Calculated properties

Rh deposition on the Rh(111) substrate by thermal ALD with Rh(acetylacetonate)(CO)2, O2 and H2 dosed in that order, doses: 10 Pa for 2 s then 100 Pa for 10 s then 100 Pa for 10 s, with 5 s purges, acac: acetylacetonate by a mean-field microkinetic model on RPBE//rev-vdW-DF2 (worse than guessing on published processes) (remark: this model missed its lab check; the model has no sink for the precursor's carbon, so any that stays limits growth; no growth of Rh, with solid C favoured; that may be false, as this functional puts deposition too far uphill) => net number of Rh atoms deposited per unit area per cycle at 100 °C 0.066 atoms/nm²